## gaseous HfCl, name: hafnium monochloride
ωB97M-V//ωB97X-D3(BJ) results
remark: not checked against measurements; includes a large, rough spin-orbit shift; spin-contaminated
ionisation energy (vertical): 7.12 eV
ionization energy (adiabatic): 6.98 eV

## gaseous AuI2, name: gold diiodide
PBE0-D3(BJ)//ωB97X-D3(BJ) results
remark: not checked against measurements
ionisation energy (vertical): 8.89 eV